DFT results

## BaMg2PAs (P3m1)
DFT-r2SCAN results
lowest optical phonon frequency at Γ (imaginary shown as negative): 94.18 1/cm
lattice thermal conductivity at 300 K, averaged over x, y and z: 5.512 W/m·K
in-plane (⊥ c) lattice thermal conductivity at 300 K: 6.003 W/m·K
c-axis component of the lattice thermal conductivity tensor at 300 K: 4.531 W/m·K
average lattice thermal conductivity of the isotopically pure crystal at 300 K: 5.593 W/m·K

## Pt3NbS8 (P-3m1), fixed NbSn3S8 cell
DFT-HSE06 results
DOS within ~0.4 eV of EF: 0.275 states/eV per atom